amorphous Ga-Zn oxide (Ga:Zn = 5:1), O atom (neighbours Ga at 1.87 Å (which has 5 O), Ga at 1.89 Å (6 O), Ga at 1.99 Å (4 O); 3.58 Å from the defect) at interstitial H (charge -1; as H on metal; nearest metals Ga at 1.6 Å, Zn at 2.0 Å, Ga at 3.1 Å, Zn at 3.1 Å and Zn at 3.2 Å)
functional: HSE06 ΔSCF on r2SCAN geometries
remark: not checked against measurements; a learned potential made the glass; usually not the lowest form at this charge; includes a lasting rearrangement of the glass; without the cell's charged background, about 0.2 eV higher per unit of positive charge
O 1s core-level binding energy shift relative to the O average in the defect-free film: -0.73 eV

amorphous oxide with a metal composition of In:Ga:Zn = 1:4:1, O atom (of those within 4 Å) whose 1s level changes most at an O vacancy (charge 0)
functional: HSE06 ΔSCF on r2SCAN geometries
remark: not checked against measurements; a learned potential made the glass; some sites may ionize in a larger cell; some sites include a lasting rearrangement of the glass
O 1s core-level shift (CLS) averaged over the 3 sites with 1 In, 1 Ga and 1 Zn as bonded neighbours, referenced to the mean O binding energy in the defect-free film: -0.69 eV

amorphous HfO2/amorphous In2O3 heterostructure, O atom (bonded to 2 Hf at 2.02 to 2.06 Å and 1 In at 2.04 Å; 3.1 Å from the defect's centre; 1.2 Å into the amorphous HfO2 from the interface) at interstitial H (charge +1; 1.0 Å into the amorphous In2O3 from the interface) in a stack
functional: PBEsol ΔSCF on HSE06 geometries
remark: atoms' shifts narrowly missed their lab check; one small model of the interface; includes this model's interface dipole
O 1s binding energy shift relative to the average inside the defect-free amorphous In2O3: 0.40 eV
initial-state term of the O 1s XPS chemical shift, measured from the mean peak position within the amorphous In2O3 layer of the model without the defect: -0.08 eV
ΔBE(O 1s), final-state component, w.r.t. avg. BE inside defect-free a-In2O3: 0.48 eV

amorphous In-Ga oxide (In:Ga = 2:1), O atom (neighbours Ga at 1.88 Å (which has 5 O), In at 2.11 Å (6 O), In at 2.11 Å (6 O); 3.14 Å from the defect) at interstitial H (charge -1; as H on metal; nearest metals In at 1.8 Å, Ga at 2.5 Å, Ga at 2.8 Å, Ga at 2.9 Å and Ga at 3.0 Å)
functional: HSE06 ΔSCF on r2SCAN geometries
remark: not checked against measurements; a learned potential made the glass; usually not the lowest form at this charge; includes a lasting rearrangement of the glass; without the cell's charged background, about 0.2 eV higher per unit of positive charge
O 1s core-level binding energy shift relative to the O average in the defect-free film: -0.45 eV

Al2O3 on cation-terminated In0.5Ga0.5As(001), O atom (bonded to 1 Ga at 1.83 Å, 1 Al at 1.86 Å and 1 In at 2.24 Å; 1.8 Å from the defect's centre; 0.4 Å into the amorphous Al2O3 from the interface) at a Ga dangling bond (backed by two As and one O) (charge +1; 0.8 Å into the In0.5Ga0.5As from the interface) in a stack
functional: r2SCAN ΔSCF on HSE06 geometries
remark: atoms' shifts narrowly missed their lab check; one small model of the interface; the alloy is an ordered stand-in
O 1s chemical shift relative to the same atom in the absence of the defect: 0.57 eV

Ga-Zn-O in the amorphous phase (Ga:Zn at. ratio 1:5), O atom (of a hydroxyl; neighbours Zn at 1.98 Å (which has 4 O), Zn at 2.07 Å (5 O), Zn at 2.40 Å (5 O); H at 0.977 Å; 0.98 Å from the defect) at interstitial H (charge +1; as a hydroxyl; nearest metals Zn at 2.4 Å, Zn at 2.5 Å, Zn at 2.6 Å, Zn at 2.8 Å and Zn at 2.8 Å)
functional: r2SCAN ΔSCF
remark: a learned potential made the glass; without the cell's charged background, about 0.2 eV higher per unit of positive charge
O 1s core-level binding energy shift relative to the O average in the defect-free film: 0.79 eV

amino-functionalized (001) facet of monoclinic-phase HfO2, carrying 3.8 NH2 bridges and 3.8 OH bridges per nm², O atom (in ClMoO2; bonded to Mo, and to Hf of the surface) of the adsorbed product of the step N-H* + MoO2Cl2 → N-MoO2Cl* + HCl, adsorbed at a surface density of 0.95 × 10¹⁴ per cm²
functional: PBEsol ΔSCF on r2SCAN+rVV10 geometries
remark: its lab check passed, but had no case like this; the surface is metastable, as it has a lower form; the product may have lower forms
O 1s chemical shift referenced to the substrate's own O 1s line: 0.13 eV

adsorbate-free Pt (111) facet, O atom (in C12H9Co2O6; bonded to C; O-C 1.17 Å; one of 4 alike) of reacted dicobalt hexacarbonyl tert-butylacetylene (split into C12H9Co2O6 (on Pt) and H (on Pt)), adsorbed at a surface density of 0.94 × 10¹⁴ per cm²
functional: PBEsol ΔSCF on r2SCAN+rVV10 geometries
remark: not checked against measurements; other products may be lower
ΔEB(O 1s) + Φ(adsorbate-free surface), relative to gaseous Co2(CO)6(HC≡CtBu), O bonded to C: -2.61 eV